Simulation summary

| crystal | symmetry | system | theory | remark | result |
|---|---|---|---|---|---|
| Co | Fm-3m | Li on Co's site | RPBE | this method missed its lab check | elastic dipole P, with Pij = P δij (positive for expansion of the host) 0.9 eV |
| Si | - | He_i, in the lowest form on its migration path | DFT-PBEsol | the same calculation in r2SCAN missed its lab check | principal value of the isotropic elastic dipole tensor, P, for q = 0 (positive = expansive) 2.3 eV |
| c-BN | - | F_i, in the lowest form on its migration path | DFT-HSE06 | depends on the cell's size; not checked against measurements | principal value of the isotropic elastic dipole tensor, P, for q = -1 and EF = E_VBM (positive = expansive) 29.3 eV |
| MgO | - | Co_Mg, in its lowest form at each charge | DFT-r2SCAN | the supercell may bias an open shell's anisotropy; a doubtful electronic state; not checked against measurements | principal value of the isotropic elastic dipole tensor, P, for q = 0 (positive = expansive) 0.5 eV |
| 3C-SiC | F-43m | interstitial Si, in its lowest form at each charge | DD-r2SCAN | not checked against measurements | principal value of the isotropic elastic dipole tensor, P, for q = +4 and EF = E_VBM (positive = expansive) 13.8 eV |
| cubic In2O3 | - | Re_In, in its lowest form at each charge | DD-r2SCAN | the supercell may bias an open shell's anisotropy; not checked against measurements | principal value of the isotropic elastic dipole tensor, P, for q = +1 and EF = E_VBM (positive = expansive) -4.4 eV |
| Ni | Fm-3m | Ti on Ni's site | DFT-PBEsol | the same calculation in RPBE missed its lab check | elastic dipole P, with Pij = P δij (positive for expansion of the host) 5.0 eV |
| Cu | - | Mn_Cu | RPBE | the same calculation in PBEsol missed its lab check | elastic dipole P, with Pij = P δij (positive for expansion of the host) 2.2 eV |
| B2 RuAl | Pm-3m | Rh on Ru's site | DFT-PBEsol | not checked against measurements | elastic dipole P, with Pij = P δij (positive for expansion of the host) -0.3 eV |
| W | - | substitutional vanadium impurity | DFT-r2SCAN | the same calculation in PBEsol missed its lab check | elastic dipole P, with Pij = P δij (positive for expansion of the host) -5.2 eV |
| CsCl-type NiAl | - | Si_Ni | DFT-r2SCAN | not checked against measurements | elastic dipole P, with Pij = P δij (positive for expansion of the host) 5.1 eV |
| rock-salt ZrN | Fm-3m | H on N's site | RPBE | not checked against measurements | elastic dipole P, with Pij = P δij (positive for expansion of the host) 0.1 eV |
| NiSi2 | Fm-3m | V_Ni | DFT-PBEsol | not checked against measurements | elastic dipole P, with Pij = P δij (positive for expansion of the host) -5.9 eV |
| rock-salt TiC | - | W_Ti | RPBE | not checked against measurements | elastic dipole P, with Pij = P δij (positive for expansion of the host) -0.4 eV |
| zinc-blende SiGe | - | Rh_Si, an ordered alloy, in its lowest form at each charge | DD-r2SCAN | not checked against measurements | principal value of the isotropic elastic dipole tensor, P, for q = +1 and EF = E_VBM (positive = expansive) -0.5 eV |
| rock-salt TiN | Fm-3m | Hf on Ti's site | DFT-PBEsol | not checked against measurements | elastic dipole P, with Pij = P δij (positive for expansion of the host) 9.3 eV |
| diamond (C) | - | Sc_C, in its lowest form at each charge | DD-r2SCAN | - | principal value of the isotropic elastic dipole tensor, P, for q = -1 and EF = E_VBM (positive = expansive) 40.3 eV |
| CaF2 | Fm-3m | interstitial Li, in the lowest form on its migration path | DFT-HSE06 | not checked against measurements | principal value of the isotropic elastic dipole tensor, P, for q = +1 and EF = E_VBM (positive = expansive) 3.6 eV |
| Ir | - | Si_Ir | DFT-r2SCAN | the same calculation in PBEsol missed its lab check | elastic dipole P, with Pij = P δij (positive for expansion of the host) -4.1 eV |
| GaAs | - | Cl_As, in its lowest form at each charge | DD-r2SCAN | - | principal value of the isotropic elastic dipole tensor, P, for q = +2 and EF = E_VBM (positive = expansive) 5.7 eV |
| rock-salt TaC | - | Mn_Ta | RPBE | not checked against measurements | elastic dipole P, with Pij = P δij (positive for expansion of the host) -4.0 eV |
| B20 CoSi | P213 | As on Si's site | DFT-r2SCAN | a doubtful electronic state; not checked against measurements | elastic dipole P, with Pij = P δij (positive for expansion of the host) 4.7 eV |
| bcc Fe | - | Zr_Fe | RPBE | this method missed its lab check | elastic dipole P, with Pij = P δij (positive for expansion of the host) 12.2 eV |
| cubic BAs | F-43m | Si on B's site, in its lowest form at each charge | DFT-r2SCAN | not checked against measurements | principal value of the isotropic elastic dipole tensor, P, for q = +1 and EF = E_VBM (positive = expansive) 12.5 eV |